Formula  Symmetry  Case  Functional  Remark  Result
V5Fe4P4  I4/m  -  r2SCAN meta-GGA  -  Curie temperature 552 K; spin-wave stiffness constant D 140 meV Å²; exchange stiffness constant 4.2 pJ/m
Cs3OsN3  P63/m  -  r2SCAN+rVV10  -  absolute value of eQV_zz/h at the osmium nucleus 1325 MHz; Os NQR frequency ν_NQR (highest line) 663 MHz
NiIr₂Te₄  Fd3̄m, no. 227  193Ir Mössbauer spectrum  r2SCAN meta-GGA  -  Ir quadrupole splitting -0.70 mm/s; electric field gradient (EFG) V_zz at iridium nuclei -4.55 ×10²¹ V/m²; EFG asymmetry parameter η at the Ir site 0.00
Y2ScC2  C2/m  -  r2SCAN meta-GGA  -  formation enthalpy -0.4 eV atom⁻¹
RbAuPo  Pmma  -  r2SCAN shifted to the HSE06 gap + SOC  -  direct absorption coefficient at 589 nm 33 per μm
NaZnAs  P4/nmm, no. 129  electrons as charge carriers  HSE06 + SOC  -  max. power factor/τ (T = 300 K) 8.0 ×10¹⁰ W/(m K² s); max. power factor/τ (T = 600 K) 36 ×10¹⁰ W/(m K² s); max. power factor/τ (T = 900 K) 83 ×10¹⁰ W/(m K² s)
CaHfRuO6  P-31c  -  r2SCAN meta-GGA  -  spin-wave stiffness constant D 312 meV Å²; exchange stiffness constant 2.1 pJ/m
Li2UO4  Pnma  -  r2SCAN + SOC  -  intrinsic Seebeck coefficient at 900 K with DOS scattering 1104 μV/K
scheelite lutetium niobate  -  substitutional Cl on the O site, Δμ at the growth limit of lowest defect ΔH_f  r2SCAN with HSE06 band edges  -  formation energy E_f of the defect with charge +1 for a Fermi level at the top of the valence band -1.53 eV
PZT 80/20 (Pb₅Zr₄TiO₁₅)  Cm, no. 8  valence-band holes  HSE06 + SOC  -  max. power factor/τ (T = 300 K) 7.2 ×10¹⁰ W/(m K² s); max. power factor/τ (T = 600 K) 19 ×10¹⁰ W/(m K² s); max. power factor/τ (T = 900 K) 35 ×10¹⁰ W/(m K² s)
chalcopyrite BeGeAs₂  -  Ge antisite on the As site  HSE06 hybrid DFT  -  acceptor ionization energy (0/-) 0.20 eV; (0/-) defect level below the bottom of the conduction band 1.10 eV
Rb₆AuI₂Cl₃  C2/m, no. 12  -  r2SCAN+rVV10  -  electric field gradient (EFG) V_zz at gold nuclei 3.12 ×10²¹ V/m²; EFG asymmetry parameter η at the Au site 0.42; absolute value of eQV_zz/h at the gold nucleus 41.2 MHz; Au NQR frequency ν_NQR (highest line) 21.2 MHz
KVAsI6  P312  -  r2SCAN + SOC  -  orbital moment μ_L of V for spins parallel to [0.04 0 1] 0.016 μB; orbital moment μ_L of I for spins parallel to [0.04 0 1] 0.004 μB; orbital moment μ_L of I with magnetisation parallel to [120] 0.004 μB
LaMg₂ZnP₃  P6₃/mmc, no. 194  -  r2SCAN meta-GGA  -  dimensionless Fröhlich hole–phonon coupling constant 0.966; h⁺ polaron binding energy 30 meV; effective mass of the hole polaron 0.73 mₑ
LaAgSb2  P4/nmm  -  revTPSS  -  formation enthalpy -0.8 eV atom⁻¹
I4/mmm MoSi₂ (101)/Pbca ZnAs (001)  -  -  r2SCAN+rVV10 with HSE06 band edges  this method failed a lab check: a barrier's change between two metals on one substrate  n-type Schottky barrier height 0.63 eV; p-type Schottky barrier height 0.27 eV
CoRuRh2Ir4  P2/m  -  r2SCAN meta-GGA  -  absolute value of eQV_zz/h at the ruthenium nucleus 23.3 MHz; Ru NQR frequency ν_NQR (highest line) 6.50 MHz
Y₂MnIr₃  R3̄m, no. 166  -  r2SCAN + SOC  -  magnetic anisotropy energy density -0.059 MJ/m³; magnetic anisotropy ΔE -0.039 meV per magnetic atom
La₂Fe₃Co  R3̄m, no. 166  -  r2SCAN + SOC  -  orbital contribution to the La magnetic moment with spins oriented along the c axis -0.014 μB; orbital contribution to the Fe magnetic moment with spins oriented along the c axis 0.051 μB; orbital moment μ_L of La for spins parallel to the a axis -0.016 μB; orbital moment μ_L of Fe for spins parallel to the a axis 0.046 μB
V₂CrGe  P4₂/mmc, no. 131  -  r2SCAN meta-GGA  The state that began with all its spins parallel has lost its moments, and lies 51 meV per spin above this order in r2SCAN, which is far less than parallel spins do in the model. So its spins don't follow the model, and none of these values can be relied on  mean spins by Hirshfeld partitioning (Cr) 1.87 μB
K₂CeBiTe₄  P2/m, no. 10  -  r2SCAN+rVV10  -  formation enthalpy -1.2 eV atom⁻¹
CoNi₂  C2/c, no. 15  -  r2SCAN + SOC  -  magnetic anisotropy energy density 0.015 MJ/m³; magnetic anisotropy ΔE 0.0010 meV per magnetic atom
Ti2NiB2  Cmmm  -  r2SCAN + SOC  -  magnetic anisotropy energy density 0.015 MJ/m³; magnetic anisotropy ΔE 0.0050 meV per magnetic atom
Cs₂AuBr₇  I4/mmm, no. 139  -  r2SCAN+rVV10  -  absolute value of eQV_zz/h at the gold nucleus 65.9 MHz; Au NQR frequency ν_NQR (highest line) 33.0 MHz
Ca2Pt6ZnB  R-3m  -  r2SCAN meta-GGA  -  electric field gradient (EFG) V_zz at platinum nuclei -28.7 ×10²¹ V/m²; EFG asymmetry parameter η at the Pt site 0.04
Y₂HfIr₂In₃  Amm2, no. 38  -  r2SCAN meta-GGA  -  electric field gradient (EFG) V_zz at hafnium nuclei 30.8 ×10²¹ V/m²; EFG asymmetry parameter η at the Hf site 0.01; absolute value of eQV_zz/h at the hafnium nucleus 2507 MHz; Hf NQR frequency ν_NQR (highest line) 537 MHz
Mo₃OsBe₈  P3m1, no. 156  -  r2SCAN meta-GGA  -  electric field gradient (EFG) V_zz at osmium nuclei -3.68 ×10²¹ V/m²; EFG asymmetry parameter η at the Os site 0.00; absolute value of eQV_zz/h at the osmium nucleus 76.6 MHz; Os NQR frequency ν_NQR (highest line) 38.3 MHz
Ruddlesden-Popper Ba₂ZrO₄  -  interstitial Ba, Δμ at the growth limit of lowest defect ΔH_f  r2SCAN with HSE06 band edges  further charges may be stable  formation energy E_f of the defect with charge +2 for a Fermi level at the top of the valence band -3.42 eV
Zn4MnTe4Se  I-4  -  r2SCAN+rVV10  -  root-mean-square displacement of Zn along one axis at 298 K 0.124 Å; root-mean-square displacement of Mn along one axis at 298 K 0.125 Å; root-mean-square displacement of Te along one axis at 298 K 0.109 Å; root-mean-square displacement of Se along one axis at 298 K 0.103 Å
lanthanum tritelluride (LaTe₃)  Cmcm, no. 63  -  r2SCAN + SOC  The undoped crystal's own electrons and holes change the coefficient by 10 μV/K or more up to 10²¹ per cm³ at 300 K, up to 10²¹ at 600 K and up to 10²¹ at 900 K, and the second set's often at heavier doping and lower temperature too. Those values, of which some even have their sign reversed, hang on the overlap, and on giving electrons and holes the same relaxation time. r2SCAN can close a real gap. HSE06 gives these bands no gap  intrinsic Seebeck coefficient at 300 K with DOS scattering -4 μV/K
CaAu₂F₁₂  P4̄m2, no. 115  -  r2SCAN+rVV10  -  electric field gradient (EFG) V_zz at gold nuclei -13.1 ×10²¹ V/m²; EFG asymmetry parameter η at the Au site 0.06
Ba₂P  Cmce, no. 64  -  r2SCAN+rVV10  -  nearest-neighbour bond length d(Ba–P) 3.16 Å